Simulation summary

Q: What does ωB97M-V/SMD//B3LYP-D4 with no outer waters give for the uncharged aqueous species [MoO2(C6H7O7)(OH)] (distorted octahedral, singlet, ligand bound by 1 alcohol O and 2 carboxyl O, protonated at carboxyl O ×3; ligand, in any protonation state: citrate)?
A: The Wiberg bond order from Mo to the ligand's alcohol O is 0.67, the lowest Wiberg bond order from Mo to the ligand's carboxyl O is 0.16, the highest Wiberg bond order from Mo to the ligand's carboxyl O is 0.17, the lowest Wiberg bond order from Mo to oxo is 1.70, the highest Wiberg bond order from Mo to oxo is 1.72 and the Wiberg bond order from Mo to hydroxide is 0.78.